According to r2SCAN, holmium aluminum silicide (Ho2AlSi2) in No. 71 has a G of 66.1 GPa, an E of 161 GPa, a Poisson ratio of 0.22, a mass density of 6.90 g/cm^3, a bulk modulus −V(∂P/∂V) of 95.7 GPa and a universal anisotropy factor A_U of 0.25.
At the r2SCAN level, Hf3Co2NiGa3 in P-62m shows an elastic stiffness constant C11 of 267 GPa, an elastic stiffness constant C12 of 85.5 GPa, an elastic stiffness constant C13 of 134 GPa, an elastic stiffness constant C33 of 203 GPa and an elastic stiffness constant C44 of 117 GPa.